First-principles data

| Compound | System | Theory | Remark | Result |
|---|---|---|---|---|
| free-standing (011) slab of polar orthorhombic (Pca21) HfO$_{2}$ with 8 cation layers | P along [001], double-sided H$_{2}$O adsorption (4 per face) with 1 H⁺ removed at P+ and re-adsorbed at P−, all per 37 Å² cell | r2SCAN on r2SCAN+rVV10 geometries | not checked against measurements | surface energy σ (mean of both faces, relative to the crystal and free H2O at 0 K) -0.4 J/m2; energy with respect to the bulk monoclinic (P21/c) phase and isolated H$_{2}$O at 0 K -67.7 meV per cation; total energy of the corresponding bulk phase relative to the bulk m-phase (P21/c) 61.7 meV per cation |
| a free-standing (110) film of 8 cation layers cut from polar orthorhombic (Pca21) ZrO2 | polar axis c, 1×2 cell, bare | r2SCAN+rVV10 | not checked against measurements | surface energy σ (mean of both faces) 1.9 J/m2; E − E(bulk monoclinic P21/c) 581.2 meV per cation; total energy of the corresponding bulk phase relative to the bulk m-phase (P21/c) 34.8 meV per cation; magnitude of the vacuum-level offset between the two faces 0.00 eV |
| M-phase (P21/c) Hf$_{0.5}$Zr$_{0.5}$O$_{2}$ (-101) film with 8 layers of metal ions and vacuum on both sides | alternating Hf/Zr planes, (1×2) surface cell, no adsorbates | r2SCAN on r2SCAN+rVV10 geometries | not checked against measurements | surface energy σ (mean of both faces) 1.5 J/m2; E − E(bulk monoclinic P21/c) 417.5 meV per cation; magnitude of the vacuum-level offset between the two faces 0.00 eV |
| freestanding anatase-phase (I41/amd) TiO$_{2}$ nanosheet with (101) faces and 4 cation layers | 2×1 slab model with a 39 Å² cross section, 4 HF added to each of its two faces | one-shot HSE06 on r2SCAN+rVV10 orbitals and geometries | not checked against measurements | surface energy σ (mean of both faces, relative to the crystal and free HF at 0 K) -1.0 J/m2; adsorption energy per HF relative to the bare film (negative if favorable) -0.929 eV |